First-principles data

r2SCAN on HSE06 geometries predicts that antisite N on the Al sublattice (N$_{Al}$) in w-AlN (charge +3, spin 1/2, about Cs symmetry, nucleus: Al with 4 N at 1.86 to 1.89 Å, 1.88 Å from the atom with the most spin, mean of 2 alike) (remark: the isotropic part lacks core polarization) has an isotropic ²⁷Al HFCC of -30.9 MHz and an axial part b of the aluminum-27 hyperfine interaction (A∥ = A$_{iso}$ + 2b) of 1.03 MHz.